Within r2SCAN + T-matrix, Pt_C in 3C-carborundum (q = +1, spin S = 1/2) (remark: not checked against measurements; the defect's scattering is probably a little low; a weak resonance can come from the cell's size; leaves out scattering by the defect's spin or reorientation) is found to have a resonance frequency for phonon scattering of 2.6 THz. Within r2SCAN + T-matrix, Gd on C's site in C [Fd-3m] (charge -1) (remark: not checked against measurements) is found to have a resonance frequency for phonon scattering of 3.3 THz.